C15 NbCo2 (Fd-3m) by BLYP → enthalpy of formation -0.13 eV/atom; vs measured: formation enthalpy -13.7 kcal/mol (298 K)
ytterbium dialuminide (No. 227) by r²SCAN+rVV10, corrected for spin-orbit coupling → enthalpy of formation -0.52 eV/atom
lithium trivanadate (No. 11) by BLYP → enthalpy of formation -2.45 eV/atom
trinickel phosphide (No. 82) by vdW-DF-cx → enthalpy of formation -0.47 eV/atom; vs measured: formation enthalpy -220 kJ/mol
CsTbCdSe₃ (No. 63) by PBE → enthalpy of formation -1.38 eV/atom
Mn5Si3-type Y₅Si₃ by PET-OMat (a learned potential that was trained on PBE), at its own relaxed structure and not DFT's → enthalpy of formation -0.72 eV/atom
Eu₂ZnGe₂OS₆ (No. 113) by PBE+D3 → enthalpy of formation -1.29 eV/atom
Cs2MgSn3Se8 (P212121) by LAK → enthalpy of formation -0.85 eV/atom